At the r2SCAN+rVV10 on r2SCAN geometries level, one impact of a neutral 25 eV Kr atom on bare Si(100), with buckled dimers (p(2×2)) (incident along the normal, on a line that passes 1.79 Å from Si at the top and 0.84 Å from Si 1.4 Å below the top, slab at 0 K, at the moment of the greatest force on the projectile) (remark: not checked against measurements; one trajectory, not a mean) shows a system potential energy measured from that of the unperturbed target and the free projectile of 7.43 eV.